Calculated properties

Compound	Symmetry	Case	Method	Remark	Lattice thermal conductivity at 300 K (free paths limited by boundaries to 20 nm) [W/(m K)]	Lattice thermal conductivity at 300 K (free paths limited by boundaries to 100 nm) [W/(m K)]	Lattice thermal conductivity at 300 K (free paths limited by boundaries to 1000 nm) [W/(m K)]
wurtzite ZnO	P63mc	interstitial F, charge -1, no free-carrier scattering, 1e20 defects/cm³, averaged over directions	HSE06 (partly with r²SCAN force constants) + T-matrix and Boltzmann transport	the same calculation in r2SCAN missed its lab check on dopants that give free carriers; the defect's scattering is probably a little low	9.55	18.1	30.2